Crystal  Space group  Case  Theory  Result  observed
rutile germanium(IV) oxide  P42/mnm  (001) surface plane, 4.4 Å thin film  HSE06@PBE  ionisation energy 8.38 eV  -
tetragonal VNbO4 (vanadium niobium oxide)  I41md  -  PET-OMat-S (machine-learned potential)  volume 11.6 Å³/atom  -
monoclinic ZrSnSe4 (zirconium tin selenide)  P2/m  I substituting for Se (next to 2 Sn and 1 Zr), substitution level 1/16  PBE+D3(BJ)  substitution energy -0.68 eV  -
rhombohedral PbBi2SnO6 (lead bismuth tin oxide)  R3  Ge substituting for Bi (site 2 of 2), substitution level 1/8  MACE-MPA-0 (machine-learned potential)  substitution energy -1.43 eV  -
hexagonal Zr5AgSb3 (zirconium silver antimonide)  P63/mcm  -  AM05  DOS near EF (about ±0.4 eV) 0.656 states/eV per atom  -
cubic CoTi intermetallic  Pm-3m  (110) surface plane, 8.3 Å thin film  GGA-PBEsol  avg. NN distance rNN 2.448 Å; z_max − z_min of the slab's atomic positions 6.338 Å; shortest nearest-neighbor distance 2.347 Å  -
sinoite (disilicon dinitride oxide)  -  neutral missing Si atom, supercell of 30 atoms  HSE06@PBE  computed largest gap near EF 4.159 eV; computed E_LUMO − E_HOMO 1.139 eV; total magnetic moment per cell 4 μ_B; maximum spin magnetic moment on a single atom 0.357 μ_B  -
IrO2  Pa-3  (001) surface, 9.7 Å film  revPBE  work function φ 5.28 eV  -
rhombohedral Hf3NbC4 (hafnium niobium carbide)  R-3m  neutral Nb on the Hf site (site 1 of 2), 32-atom supercell, referenced to the pure elements  GGA-PBE  energy of formation 0.73 eV  -
δ′-NbN  P63/mmc  (10-10) surface, 5.2 Å film  LDA  work function φ 3.23 eV  NbN (phase not stated): work function 3.92 eV
rhombohedral TiTaCN  R3m  (11-20) surface plane, 7.7 Å thin film  GGA-PBEsol  surface energy γ 3.32 J/m²  -
tetragonal PtAu intermetallic  P4/mmm  (110) surface plane, 12.1 Å thin film  GGA-PBE  computed bandgap energy 0.00 eV  bulk Au0.5Pt0.5 (alloy): band gap 0 eV (metallic, no gap)